{"compound": "monoclinic Cs2WO8", "space_group": "No. 14", "method": "DFT (r2SCAN)", "electron effective mass me* at 3° from a [mₑ]": 12, "electron effective mass along the b axis [mₑ]": 18}
{"compound": "monoclinic LiSH·H2O", "space_group": "No. 12", "method": "r2SCAN+rVV10 shifted to the HSE06 gap", "refractive index nb at 589 nm": 1.71, "refractive index at 589 nm for light polarized at 9° to a": 1.72, "refractive index at 589 nm for light polarized nearly perpendicular to the ab plane": 1.76}
{"compound": "PtScF6", "space_group": "P-1", "method": "hybrid DFT (HSE06)", "max abs(m) in Pt atomic spheres [μB]": 0.57}
{"compound": "orthorhombic La3SbN2", "space_group": "No. 59", "method": "hybrid DFT (HSE06)", "theoretical minimum vertical gap between the valence and conduction bands [eV]": 0.22, "theoretical band gap in the presence of spin-orbit coupling [eV]": 0.24, "theoretical SOC-corrected minimum direct gap [eV]": 0.24}
{"compound": "orthorhombic Zn4Au3Pd", "space_group": "No. 51", "method": "DFT (r2SCAN)", "⟨q_Bader⟩(Pd) [e]": -0.45, "⟨q_Bader⟩(Au) [e]": -0.64, "⟨q_Bader⟩(Zn) [e]": 0.59}
{"compound": "cubic PbCaF6", "space_group": "No. 225", "method": "hybrid DFT (HSE06)", "theoretical bandgap [eV]": 5.99}
{"compound": "monoclinic Mn2FeP3O12", "space_group": "No. 15", "method": "r2SCAN+U", "saturation magnetic polarisation Js [T]": 0.16}
{"compound": "Zr10AlSnSb4", "space_group": "I422", "method": "DFT (r2SCAN)", "volume per atom [Å³ per atom]": 21.9}
{"compound": "BaLaTcN4", "space_group": "P21/m", "method": "hybrid DFT (HSE06)", "theoretical minimum vertical gap between the valence and conduction bands [eV]": 2.88, "theoretical band gap in the presence of spin-orbit coupling [eV]": 2.84}
{"compound": "orthorhombic MgRbCs2F5", "space_group": "No. 71", "method": "DFT (r2SCAN)", "electron effective mass along the b axis [mₑ]": 0.47, "electron m* (∥ a) [mₑ]": 0.51, "effective mass of electrons along the crystallographic c axis [mₑ]": 0.85}
{"compound": "monoclinic RuNiSe4", "space_group": "No. 14", "method": "DFT (r2SCAN)", "largest sphere-integrated spin magnetic moment [μB]": 1.19, "average spin splitting within 1 eV below the valence band maximum [eV]": 0.081, "average spin splitting within 1 eV above the conduction band minimum [eV]": 0.072, "energy change from the most favourable altermagnetic order to the most favourable competing order [meV per magnetic atom]": 21}
{"compound": "tetragonal Ir2RuW3", "space_group": "No. 123", "system": "Ru-99 Moessbauer spectrometry", "method": "DFT (r2SCAN)", "Ru Mössbauer shift δ (w.r.t. Ru metal) [mm/s]": 0.05, "Ru Mössbauer quadrupole coupling constant e²qQ [mm/s]": -0.02, "Vzz at the Ru nucleus [×10²¹ V/m²]": -0.20, "asymmetry parameter of the electric field gradient at Ru": 0.00}